When a Si dangling bond (backed by three C) with added O near the interface of nitrided SiO2 on the polar faces of 4H-SiC (0.7 Å into the 4H-SiC from interface 1, the Si face, (0001), of 4H-SiC against nitrided SiO2) is calculated with DFT-r2SCAN (remark: one site in one model; the site was built around H, so may be tight; a lower structure may be missing; the passivant also bonds to other atoms; a nearby site is lower; a lower state of another sort isn't counted; not checked against measurements), the Eb(O) at constant q = +1 (vs. free O atom, Eb > 0 means bound) is 3.33 eV.